The point defect S_Br in TaCl3Br (No. 71) (1 in every 8 substituted) was studied in rVV10, where its net spin moment of the cell equals 1 μB and its largest spin moment on one atom equals 0.265 μB.
Within DFT-r2SCAN, a neutral Zn vacancy in MgZnAl4O8 (R3m) (56-atom cell, from the pure elements) is found to have a formation energy of 5.6 eV.
Within DFT-HSE06, Cd2HgS3 (No. 36) is found to have a lattice constant a of 12.54 Å, a lattice constant b of 7.238 Å, a lattice constant c of 6.807 Å, a density of 5.609 g/cm³, a mean distance to the nearest neighbour of 2.552 Å and a shortest distance between two atoms of 2.550 Å.
a Ge2Si(110) slab (No. 36) (hydrogen-terminated film, 11.8 Å thick) was studied in DFT-PBEsol, where its electron affinity equals 3.5 eV.
Within optPBE-vdW, the point defect Cu_Hg in Cd3HgS3Se (No. 8) (1 in every 4 substituted) (remark: doubtful) is found to have a net spin moment of the cell of 0.493 μB and a largest spin moment on one atom of 0.156 μB.
Within DFT-r2SCAN, a vanadium atom occupying a Sn lattice site (6-fold site) in Pt2Sn3 (No. 194) (x_V = 16.7%) is found to have a lattice constant a of 4.347 Å, a lattice constant c of 12.82 Å, a mean distance from the doped site to its 6 nearest neighbours of 2.837 Å and a change in volume per atom of -2.855 %.
Within DFT-PBEsol, the (001) surface of BaPtAl2 (Cmcm) (14.6 Å film) is found to have a work function of 3.5 eV.
Mn2Ge (No. 189) was studied in DFT-PBEsol (remark: without LO-TO splitting), where its highest zone-center phonon equals 330 cm-1.
Rh5NiIn6 (P2/m) was studied in DFT-PBEsol, where its density of states within about 0.4 eV of the Fermi level equals 0.418 states/eV per atom, its shear modulus (Hill average) equals 60.44 GPa, its Young's modulus (Hill average) equals 161.9 GPa, its Poisson's ratio (Hill average) equals 0.339, its longitudinal speed of sound in a polycrystal equals 4.778 km/s and its transverse speed of sound in a polycrystal equals 2.357 km/s.
Within DFT-PBEsol, LaNbO4 (No. 36) is found to have a formation energy of -3.2 eV/atom.
Within SOGGA11, the point defect Ag_Ni (site 2 of 3) in Ba6Ni5O15 (No. 155) (1 in every 5 substituted) is found to have a net spin moment of the cell of 3 μB and a largest spin moment on one atom of 0.764 μB.
Within SevenNet-l3i5 (machine-learned potential), a neutral C vacancy in Ta3Nb2CN4 (P3m1) (40-atom cell, from the pure elements) is found to have a formation energy of 1.2 eV.
Within DFT-PBEsol, AgAlSiTe4 (No. 82) is found to have a volume of 30 Å³/atom.
Within DFT-PBEsol, an Y2CoAl(110) slab (No. 123) (t_film = 7.2 Å) is found to have a density of states within about 0.2 eV of the Fermi level of 0.957 states/eV per atom, a spin polarisation near the Fermi level of -4.18 % and a largest spin moment on one atom of 0.836 μB.
Within mBEEF, In substituting for Co in Mn2CoAl (F-43m) (1 in 8) (remark: doubtful: it includes the strain energy of another functional's geometry) is found to have a substitution energy of 1.3 eV.
The neutral point defect V_Hf in Hf2Mo4CN5 (No. 5) (pure-element reservoirs, 36-atom supercell) was studied in r2SCAN+SOC (remark: doubtful: it includes the strain energy of another functional's geometry), where its formation energy equals 3.9 eV.
CrGa2Sb2 (No. 72) was studied in DFT (LDA), where its computed band gap equals 0.0 eV.
Within vdW-DF2, the point defect As_S (next to 1 Sb) in Rb2Ba3Cu2Sb2S10 (No. 2) (1 in every 20 substituted) (remark: doubtful: it includes the strain energy of another functional's geometry) is found to have a substitution energy of 2.5 eV.
Within DFT-r2SCAN, Ti4MnBi2 (No. 140) is found to have a magnetic moment of 0.0 μB/atom.
Pb substituting for Si (site 3 of 3) in Fe11Si5 (Pm-3m) (1 in 10) was studied in DFT-PBEsol, where its density of states within about 0.4 eV of the Fermi level equals 0.819 states/eV per atom, its spin polarisation near the Fermi level equals 32.72 %, its net spin moment of the cell equals 24.86 μB and its largest spin moment on one atom equals 2.634 μB.
Within TASK, a BaCd(110) slab (No. 221) (t_film = 5.9 Å) is found to have a density of states within about 0.2 eV of the Fermi level of 0.901 states/eV per atom.
Within DFT-r2SCAN, a Ni2MnGa(100) slab (No. 139) (t_film = 5.6 Å) is found to have a density of states within about 0.2 eV of the Fermi level of 0.591 states/eV per atom, a spin polarisation near the Fermi level of -21.77 % and a largest spin moment on one atom of 4.104 μB.
a Sc5BiSe4(010) slab (No. 71) (t_film = 8.3 Å) was studied in SevenNet-0 (machine-learned potential), where its surface energy equals 0.4 J/m2.
Within SevenNet-0 (machine-learned potential), RuTlF6 (R-3m) is found to have an elastic constant C44 of 4.48 GPa, a Poisson's ratio (Hill average) of 0.341, a longitudinal speed of sound in a polycrystal of 2.288 km/s, a transverse speed of sound in a polycrystal of 1.123 km/s and an elastic Debye temperature of 146.5 K.